According to HISS, one H atom captured in an O vacancy in a-InSnZnO_x (In:Sn:Zn = 4:1:1) (Fermi level at the conduction band minimum, against ½O2 and ½H2) (remark: a learned potential made the glass; not checked against measurements; some of its traps are shallow in r2SCAN, and may ionise in a larger cell; at some sites another trap is over 1 eV lower) has a standard deviation of the formation energy over sites, charge state -1 of 0.72 eV. At the HSE06 ΔSCF on r2SCAN+rVV10 geometries level, a C atom (in a molecule with no bond to the surface; bonded to 2 H and 2 C; one of 2 alike) of intact adsorbed (benzene)(1,3-cyclohexadiene)ruthenium on amorphous Al2O3 with 7.2 OH per nm² (coverage 0.90 per nm²) (remark: its lab check passed, but had no case like this; one small patch, and a learned potential made the glass; the surface is metastable, as it has a lower form) shows a C 1s binding energy (referenced to the vacuum level of the adsorbate-free surface, calibrated to one measured line) of 289.28 eV. At the HSE06 on r2SCAN geometries level, an O atom (bonded to 1 In and 2 Ga; 3.50 Å from the defect) at an O vacancy (charge +2; the missing O was bonded to 1 In and 2 Ga; nearest metals Ga at 2.4 Å, Ga at 2.6 Å, In at 2.6 Å, In at 3.0 Å and Ga at 3.1 Å) in amorphous In-Ga mixed oxide with a molar In-to-Ga ratio of 1:5 (remark: such values missed their lab check; a learned potential made the glass; includes a lasting rearrangement of the glass) shows a ¹⁷O QCC (C_Q) of 5.95 MHz. According to r2SCAN, an O vacancy near the amorphous-Al2O3/bixbyite-In2O3(001) interface (0.0 Å into the amorphous Al2O3 from interface 2, at a site bonded to 2 Al + 2 In) (remark: one site in one model; shallow levels aren't counted; includes a wider rearrangement of the stack; a lower structure may be missing) has a thermodynamically stable charge state for all Fermi levels in the gap of bixbyite In2O3 of 2 e. At the r2SCAN level, an O atom (bonded to 3 In and 1 Zn; to 2 In and 1 Zn without the defect; 3.84 Å from the defect) at an O vacancy (charge 0; the missing O was bonded to 4 In; nearest metals In at 1.7 Å, In at 2.4 Å, In at 2.5 Å, In at 2.8 Å and Zn at 3.7 Å) in amorphous In-Zn mixed oxide with a molar In-to-Zn ratio of 2:1 (remark: not checked against measurements; a learned potential made the glass; includes a lasting rearrangement of the glass; with the core hole its sign may differ) shows an O 1s XPS binding energy shift (initial-state approximation) referenced to the mean of all O sites in the defect-free film of 0.14 eV and an initial-state O 1s core-level binding energy shift relative to the same atom in the defect-free structure of 0.33 eV. At the RPBE//r2SCAN+rVV10 level, the reaction Hf* + 4 F* + 2 Hacnac(g) → Hf vacancy + HfF2(acnac)2(g) + 2 HF(g) (acnac = 4-iminopent-2-en-2-olate) at a top Hf atom (originally bonded to 6 F; already out on the surface, 6.3 Å from its lattice site) on fluorinated m-HfO2(-111) with 18.3 F/nm² (in a rebuilt form of the surface, 1.31 nm² cell) (remark: r2SCAN+rVV10 missed its lab check on which materials etch; the surface has many rebuilt forms, and lower ones may exist; the surface is metastable, as it has a lower form) shows a net reaction energy per atom removed of 1.38 eV. According to ωB97X-D3(BJ), an intermediate of the gas-phase ligand exchange Mo((CH3)3CN)2(N(CH3)2)2 + AlH(CH3)2 → MoH((CH3)3CN)2(N(CH3)2) + Al(N(CH3)2)(CH3)2 (singlet, with both the old and the new bonds) has a molybdenum–nitrogen distance for the bond that the reaction cleaves of 2.21 angstrom, a Mo-N Mayer bond order (bond broken by the reaction) of 0.48, an aluminum–hydrogen distance for the bond that the reaction cleaves of 1.69 angstrom, an Al-H Mayer bond order (bond broken by the reaction) of 0.49, a Mo-H internuclear distance for the bond formed in going from reactants to products of 1.92 angstrom and a Mayer bond order (MBO) of the Mo–H bond created during the reaction of 0.37. At the r2SCAN level, ruthenium metal (space group #194) (in shear on (10-11) along [-12-10], other stresses relaxed) shows a τ_true(γ = 1.4%) of 2.81 GPa, a τ_true(γ = 3.5%) of 7.01 GPa, a τ_true(γ = 7%) of 13.6 GPa and a τ_true(γ = 10.5%) of 19.0 GPa. At the r2SCAN+rVV10 level, hydroxylated monoclinic ZrO2(-111) with 4.5 μ-OH per nm², after adsorbing 0.8 HCl/nm² (1.33 nm² cell) (remark: a rebuilt layer, which a real surface needn't reach; from a provisional projection) shows an initial mean ICOHP of intact Zr–O backbonds, surface Zr later bonded to 1 added Cl of -3.87 eV and a final-state average ICOHP of the unbroken back bonds to O of surface Zr atoms having 1 added Cl neighbors of -4.05 eV. According to rev-vdW-DF2, the reaction SiH3CH3* → CH3* + SiH3* on Si-terminated NiSi2(111) precovered with 5.2 CH2CHCH2 per nm² (1.15 nm² cell) (remark: this method missed its lab check on clean surfaces' barriers; the layer has a lower arrangement that the search missed; the barrier may be too high, as the path starts above the reactants' lowest state; the layer rearranges into a higher form than its reference, and a lower one may exist; the search may have missed a lower arrangement of the layer; it binds differently on the clean surface) has a ΔΔE_TS (covered − clean, each vs. gas phase) of 1.72 eV. According to r2SCAN+rVV10, the 6-cation-layer free-standing (001) slab of α-PbO2-structured TiO2 (Pbcn) (indexed on a 4.5 × 5.5 × 4.9 Å cell, 2×1 cell, with 5 H2O taken up on each face per 50 Å² cell) (remark: not checked against measurements; some molecules are loosely bound and turn easily; sensitive to the arrangement of H; the k-mesh can miss a band edge) has a mean ionization potential (IP) of the top and bottom surfaces of 6.71 eV, an electron affinity averaged over both surfaces of 3.62 eV and a calculated band gap (counting any surface states) of 3.08 eV. According to HSE06 on r2SCAN geometries, an O atom (bonded to 1 Ga and 3 Zn; 3.62 Å from the defect) at an O vacancy (charge 0; the missing O was bonded to 2 Ga and 1 Zn; nearest metals Ga at 1.2 Å, Ga at 1.7 Å, Zn at 2.7 Å, Ga at 3.1 Å and Zn at 3.3 Å) in amorphous Ga-Zn oxide (Ga:Zn = 1:1) (remark: such values missed their lab check; a learned potential made the glass) has a ¹⁷O QCC (C_Q) of 4.21 MHz. According to r2SCAN-D4//ωB97X-D3(BJ), the gas-phase formation of WO(CH3)Cl3 and In(CH3)2Cl from WOCl4 and In(CH3)3 via ligand exchange (remark: not checked against measurements) has a ΔHTS (298 K, singlet, step 2 of 2, vs. separated reactants) of -28.6 kJ mol⁻¹. According to ωB97M-V//ωB97X-D3(BJ), the reactant complex of the gas-phase abstraction Ir(Me-amd)(CO)2 + Cl → Ir(CH3NC(CH2)NCH3)(CO)2 + HCl (doublet; Me-amd: N,N'-dimethylacetamidinate) (remark: not checked against measurements) has a ΔH_298 with respect to the isolated reactants of -187.8 kJ mol⁻¹. According to r2SCAN+rVV10, the band of the Si-O stretch of OH bonded to Si (mixed with the bend of OH bonded to Si; motion of the slab's own bonds; 8 modes per cell) at the reacting site before the step O-H* + HfBr4 → O-HfBr3* + HBr on SiO2(101) (α-cristobalite, 4.9 single silanols/nm²) (1.6 nm² cell) has an average length of the stretching bonds of 1.630 angstrom, a Cartesian force constant of the bonded pair projected onto the bond axis of 26.3 eV/Å² and a relative contribution of the named vibration to the band of 52 %. According to PBEsol on HSE06 geometries, the In-Pt pair (In_Si–Pt_Si) in diamond cubic silicon (charge 0, spin 1/2, about Cs symmetry, nucleus: Si with 1 Pt at 2.32 Å and 3 Si at 2.34 to 2.39 Å, 4.02 Å from the atom with the most spin, mean of 2 alike) (remark: the isotropic part lacks core polarization) has an A_iso(²⁹Si) of -16.6 MHz and a ²⁹Si anisotropic hyperfine parameter b (with A∥ = a + 2b) of -5.14 MHz. According to DD-RSH-CAM, a N interstitial in 2H-molybdenum ditelluride (space group #194) (remark: not converged with the cell's size; a lower state may be missing; this method missed its lab check) has a (0/-) acceptor level above the valence band of 0.80 eV and a (0/-) acceptor level below the conduction band of 0.34 eV. At the LC-ωPBE-D3(BJ)/SMD//B3LYP-D4 level, the attack of HF2⁻, accompanied by NH4⁺, that cleaves the Mo–O bond of MoO2(OH)-OMoO2OH (a molecular model of MoO3) in water (3 further explicit waters, etchant at 1 mol/L, its parts already together, a path on which the metal first binds the new group) (remark: this method missed its lab check; a lower path may exist; the metal has fewer neighbors than in many solids, so may react far more easily than its film; the metal may hold too few waters; ωB97M-V's barriers on metals are below measured ones; forms with a further bridge, which can be much lower, were left out) shows a maximum Gibbs energy rise from the reactants or any minimum to a later transition state at 25 °C of 41.9 kJ mol⁻¹ and a log10 of the Eyring rate constant per bond (s⁻¹) at 25 °C and 1 M preassociated etchant of 5.5. According to r2SCAN, an Ag interstitial in Ta4N3 (space group #139) (vacancy-ordered rock-salt structure) has a net Bader charge of silver of -1.03 e, an Ag magnetic moment of 0 μ_B, a V_rel of 17.2 Å3, a shortest Ag-Ta interatomic distance of 2.42 angstrom and a shortest Ag-N interatomic distance of 3.06 angstrom. According to r2SCAN, a F interstitial in diamond-cubic germanium (at the measured lattice, charge -1, Td symmetry) (remark: the cell may be too small; may depend on the cell's size and k-points) has a mean F–Ge distance (defect F to 4 Ge neighbours) of 2.416 angstrom and a total spin magnetic moment of 0 μ_B. At the HISS level, a N-on-O antisite defect in disilicon dinitride oxide (space group #36) (net spin 1 μB at charge 0 and 0 μB at charge -1) shows a ΔQ (0/-1) of 1.42 amu^½ Å and a largest atom displacement on changing charge state, 0/-1 of 0.22 angstrom. According to r2SCAN+rVV10, F-adsorbed Ag(100) (θ = 6.0 F/nm², initially adsorbate-free surface) (1.33 nm² cell) (remark: this method missed its lab check on level shifts) has a surface work function of 5.97 eV and a change in work function from the unmodified surface of 1.69 eV. According to HSE06 ΔSCF on r2SCAN+rVV10 geometries, an I atom (in H2ISi; bonded to Si, and to Cu of the surface) of reacted SiH2I2 (split into H2ISi (on Cu and O) and I (on Cu)) on bare (111) face of Cu2O (coverage 0.81 per nm²) (remark: not checked against measurements; another termination may be more stable; the surface is metastable, as it has a lower form; includes a rearrangement of the slab; other products may be lower) has an I 3d5/2 binding energy shift relative to I bonded to Si in gas-phase SiH2I2 of -0.81 eV. According to optB86b-vdW on r2SCAN geometries, Rh diffusing by the vacancy mechanism in molybdenum disilicide (space group #139) (starting from Rh on Si's site and a vacancy of Si, whose lowest pair has Rh moved to Mo's site) (remark: the same calculation in r2SCAN missed its lab check; may not be converged with the cell's size; an upper bound) has a diffusion activation energy at constant vacancy concentration of 0.33 eV. According to r2SCAN, an O atom (bonded to 1 In and 3 Zn; 3.62 Å from the defect) at an O vacancy (charge +2; the missing O was bonded to 1 In and 3 Zn; nearest metals Zn at 2.2 Å, In at 2.3 Å, Zn at 2.3 Å, Zn at 2.5 Å and Zn at 3.3 Å) in amorphous In-Zn mixed oxide with a molar In-to-Zn ratio of 1:5 (remark: not checked against measurements; a learned potential made the glass; without the cell's charged background, about 0.2 eV higher per unit of positive charge; with the core hole its sign may differ) has an O 1s XPS binding energy shift (initial-state approximation) referenced to the mean of all O sites in the defect-free film of 0.29 eV and an initial-state O 1s core-level binding energy shift relative to the same atom in the defect-free structure of -0.14 eV. At the r2SCAN on r2SCAN+rVV10 geometries level, a C atom (bonded to H and 2 C, and to W of the surface; one of 2 alike) of intact adsorbed (benzene)(1,3-cyclohexadiene)ruthenium on clean W(110) surface (coverage 0.88 per nm²) (remark: partly dissociated, with a bond stretched by over 18%) shows a C Bader charge (ground state) of -0.24 e, a net Bader charge of the core-ionized carbon atom, core-hole charge included of -1.17 e, a ΔN_Bader of the adsorbate (core-hole state minus ground state, overestimates charge transfer) of 0.90 and a range (max − min) of C 1s shifts over like atoms in the initial-state approximation of 0.18 eV. According to PBEsol ΔSCF on r2SCAN+rVV10 geometries, a C atom (in a molecule with no bond to the surface; bonded to 3 H and N; one of 4 alike) of intact adsorbed W(NtBu)2(NMe2)2 on β-Si3N4(0001) (6.0 NH2/nm², 6.0 NH/nm²) (coverage 0.67 per nm²) (remark: not checked against measurements) has a shift in C 1s binding energy relative to C bonded to 3 H and N in gaseous BTBMW of -0.95 eV. According to HSE06, an Os dopant on an Al site in wurtzite aluminum nitride (space group #186) (net spin 0 μB at charge +1 and 1 μB at charge 0) (remark: such values missed their lab check) has a spectral width of the emission at T = 0 K (e⁻ capture, initial q = +1) of 0.50 eV and a spectral width of the emission at T = 0 K (h⁺ capture, initial q = 0) of 0.52 eV. At the HISS level, interstitial H near the interface of SiO2 on GaN(1-100) (0.1 Å into the amorphous SiO2 from interface 1, bonded to 1 O at charge +1, bonded to 1 Si at charge -1, Fermi level at the VBM of GaN, against H2 molecules) (remark: one site in one model; the H stays a proton, with its electrons on the stack's own atoms; not checked against measurements) shows an E_f (q = 0) of 0.62 eV. At the r2SCAN+rVV10 with HSE06 band edges level, a Sb dopant on a Se site in rocksalt lead(II) selenide (space group #225) (with the pure elements as reservoirs) (remark: not checked against measurements) shows an energy of defect formation with the Fermi level at the gap centre of 1.71 eV and a defect charge state q (EF at midgap) of -1 e. At the LAK with a full core hole on r2SCAN geometries level, an O atom (neighbours Ga at 1.86 Å (which has 4 O), Zn at 1.92 Å (4 O), In at 2.15 Å (5 O); 2.91 Å from the defect) at an O vacancy (charge 0; the missing O was bonded to 3 In; nearest metals In at 1.7 Å, In at 2.0 Å, In at 2.3 Å, Ga at 3.0 Å and Ga at 3.5 Å) in a-InGaZnO (In:Ga:Zn = 3:2:1) (remark: such values missed their lab check; a learned potential made the glass) shows a shift in the O K-edge absorption threshold with respect to the same atom without the defect of -0.46 eV and a centre-of-gravity shift of the O K-edge absorption spectrum with respect to the same atom in the defect-free cell of 0.12 eV. According to transition-state theory with Eckart tunneling on PW6B95-D3(BJ)//ωB97X-D3(BJ), the gas-phase oxygen transfer RhCl(PF3)2 + N2O → RhOCl(PF3)2 + N2 (remark: the same calculation in ωB97M-V missed its lab check on rates; spin-contaminated; a lower saddle may exist; needs a change of spin, so may be far slower; a far lower saddle may exist) has a decadic logarithm of the infinite-pressure rate coefficient in cm³ s⁻¹ molecule⁻¹ for the singlet route at 100 °C of -32.6, a decadic logarithm of the infinite-pressure rate coefficient in cm³ s⁻¹ molecule⁻¹ for the singlet route at 200 °C of -28.4, a decadic logarithm of the infinite-pressure rate coefficient in cm³ s⁻¹ molecule⁻¹ for the singlet route at 300 °C of -25.6 and a decadic logarithm of the infinite-pressure rate coefficient in cm³ s⁻¹ molecule⁻¹ for the singlet route at 400 °C of -23.6.